With HISS, we obtain for interstitial H near the interface of orthorhombic Hf0.5Zr0.5O2(100) on amorphous SiO2 (2.3 Å into the orthorhombic Hf0.5Zr0.5O2 from interface 1, bonded to 1 O at charge +1, bonded to 1 Si at charge -1) (remark: one site in one model; a metastable level in HSE06; the H stays a proton, with its electrons on the stack's own atoms; its depth differs with its charge; the same calculation in HSE06 missed its lab check) an Et − EV (+1/0, o-Hf0.5Zr0.5O2) of 5.92 eV and an Et − EV (0/-1, o-Hf0.5Zr0.5O2) of 2.37 eV.